Calculated properties

We ran r2SCAN + spin-orbit coupling + Boltzmann transport with a constant mean free path on Zr5CuSn3 in No. 193 (DFT-r2SCAN optimised crystal structure) (remark: not checked against measurements) and found that its orbital magnetoresistance with the field perpendicular to the current (three-axis average, field × mean free path = 100 T nm) is 3.5 %, its orbital magnetoresistance with the field perpendicular to the current (three-axis average, field × mean free path = 1000 T nm) is 61 %, its orbital Δρ/ρ (B ∥ I, three-axis average, Bℓ = 100 T nm) is 1.6 % and its orbital Δρ/ρ (B ∥ I, three-axis average, Bℓ = 1000 T nm) is 24 %.

When BaAs3 in No. 12 (r2SCAN-relaxed structure, c < b < a) is calculated with r2SCAN + spin-orbit coupling + Boltzmann transport with a constant mean free path (remark: not checked against measurements; without dispersion, so weakly bound layers or chains may lie too far apart; its Fermi surface is small, so slight doping could change this greatly; it has a gap, or nearly one, in some functional, so may be no metal), the orbital magnetoresistance with the field perpendicular to the current (three-axis average, field × mean free path = 100 T nm) is 5.2 %, the orbital magnetoresistance with the field perpendicular to the current (three-axis average, field × mean free path = 1000 T nm) is 260 %, the orbital Δρ/ρ (B ∥ I, three-axis average, Bℓ = 100 T nm) is 0.78 % and the orbital Δρ/ρ (B ∥ I, three-axis average, Bℓ = 1000 T nm) is 7.2 %.